r2SCAN gives an O atom (bonded to 3 Ga; 3.73 Å from the defect) at interstitial H (charge +1; as a hydroxyl; nearest metals Ga at 2.5 Å, Ga at 2.6 Å, Ga at 2.7 Å, In at 2.8 Å and Zn at 2.8 Å) in amorphous InGaZnO4 (cooled at 270 K/ps) (remark: such values missed their lab check; a learned potential made the glass) a quadrupole coupling C_Q of ¹⁷O of 5.59 MHz and a field-gradient asymmetry η of 0.15.